HSE06 gives a technetium-on-hafnium substitution in baddeleyite-type hafnium(IV) oxide (total magnetic moment 0 μB for q = -3 and 1 μB for q = -4, metastable configuration at q = -3) (remark: one charge is never the lowest (negative U); a lower electronic state was found; the host also self-traps holes; such energies were too low in their lab check) an Eem for hole capture at q = -4 (vertical, if radiative) of 2.95 eV and a Franck-Condon photoionization energy for hole release from charge -3 of 5.02 eV.